* TiNbN2 (P4/mmm): WC (remark: doubtful) avg. Fermi velocity vF 7.459 10⁵ m/s
* RuCoMnNi (#47), on the lattice of RuCoPdNi: PBE avg. Fermi velocity vF 2.394 10⁵ m/s, near-EF spin polarization 19.26 %, highest spin moment of any atom 2.926 μ_B
* TiCd (#129): r2SCAN (remark: doubtful) avg. Fermi velocity vF 3.668 10⁵ m/s
* rock-salt CdSe: PBE avg. Fermi velocity vF 4.124 10⁵ m/s, G_VRH 27.39 GPa, modulus of elasticity (Hill average) 71.46 GPa, elastic modulus C11 102.8 GPa, elastic modulus C12 40.08 GPa, elastic modulus C44 25.01 GPa; vs experiment: CdSe (P63mc): shear modulus 15.3 GPa, Young's modulus 50 GPa
* NbWMo (#156): PBEsol avg. Fermi velocity vF 7.717 10⁵ m/s
* Se (#12), at 2 GPa: LDA avg. Fermi velocity vF 5.671 10⁵ m/s
* NiCu2Zn (#123), +3% uniaxial strain along [001]: PBE (remark: doubtful) avg. Fermi velocity vF 5.752 10⁵ m/s
* Au (#225): LAK avg. Fermi velocity vF 14.31 10⁵ m/s, G_VRH 12.14 GPa, modulus of elasticity (Hill average) 35.00 GPa, elastic modulus C11 110.3 GPa, elastic modulus C12 95.23 GPa, elastic modulus C44 16.66 GPa; vs experiment: shear modulus 27 GPa (fcc), Young's modulus 82.7 GPa (wrought), C11 192.9 GPa (fcc, single crystal, 298 K), C12 163.1 GPa (fcc, 300 K), C44 42.2 GPa (fcc)
* MgPb (#51), -1.5% biaxial strain in the (001) plane: revPBE avg. Fermi velocity vF 11.46 10⁵ m/s
* simple cubic Ge (Pm-3m): MS2 (remark: doubtful) avg. Fermi velocity vF 14.55 10⁵ m/s
* SnSiPAs (R3m): rev-vdW-DF2 avg. Fermi velocity vF 10.20 10⁵ m/s
* cubic ReO3, +1.5% biaxial strain in the (110) plane: WC avg. Fermi velocity vF 8.581 10⁵ m/s, total energy per atom referenced to zero strain 8.253 meV/atom, mean in-plane stress (negative in compression) 6.472 GPa
* Ag (#225): PBE avg. Fermi velocity vF 13.90 10⁵ m/s
* RuCoPdNi (Pmmm), +3% biaxial strain in the (001) plane: r2SCAN (remark: doubtful) avg. Fermi velocity vF 4.759 10⁵ m/s
* CuNi (#187): LDA (VWN) avg. Fermi velocity vF 3.491 10⁵ m/s
* NiFe (#221): PBEsol (remark: doubtful) avg. Fermi velocity vF 2.370 10⁵ m/s
* LiNiO2 (#12), +1.5% biaxial strain in the (100) plane: PBEsol avg. Fermi velocity vF 1.469 10⁵ m/s, near-EF spin polarization 98.48 %, highest spin moment of any atom 0.708 μ_B, total energy per atom referenced to zero strain 2.885 meV/atom
* AuAlO2 (P3m1): LDA avg. Fermi velocity vF 1.341 10⁵ m/s
* Si (#194): LDA (remark: doubtful) avg. Fermi velocity vF 14.58 10⁵ m/s
* ZrN (#194), -0.5% uniaxial strain along [0001]: rev-vdW-DF2 (remark: doubtful) avg. Fermi velocity vF 4.681 10⁵ m/s
* Ni3Si (#221), on the lattice of Ni3Ge: LDA avg. Fermi velocity vF 1.668 10⁵ m/s, highest spin moment of any atom 0.000 μ_B
* Ti2Cd (#139), on the lattice of Hf2Cd: PBE avg. Fermi velocity vF 2.251 10⁵ m/s
* L12 YTl3: SCAN avg. Fermi velocity vF 6.949 10⁵ m/s
* InBSb2 (#160), at 2 GPa: r2SCAN+D3(BJ) avg. Fermi velocity vF 8.005 10⁵ m/s
* Mo2GeC (P3m1): PBE avg. Fermi velocity vF 2.349 10⁵ m/s
* FePt2Ni (#123): revPBE (remark: doubtful) avg. Fermi velocity vF 3.361 10⁵ m/s
* LaSnPb2 (#123): PBEsol (remark: doubtful) avg. Fermi velocity vF 5.430 10⁵ m/s
* NiBN2 (#187): PBE (remark: doubtful) avg. Fermi velocity vF 3.806 10⁵ m/s
* BAlNSb (R3m), at 4 GPa: LAK (remark: doubtful) avg. Fermi velocity vF 11.67 10⁵ m/s
* NiAl2 (#164), -2.4% uniaxial strain along [0001], other dimensions held: r2SCAN (remark: doubtful) avg. Fermi velocity vF 6.303 10⁵ m/s
* AuIn (#225): r2SCAN (remark: doubtful) avg. Fermi velocity vF 13.68 10⁵ m/s
* dhcp Al (#194): PBE (remark: doubtful) avg. Fermi velocity vF 12.70 10⁵ m/s